DFT results

ZrTaB4 (P6/mmm, no. 191)
functional: DFT (r2SCAN)
computed bandgap: 0.00 eV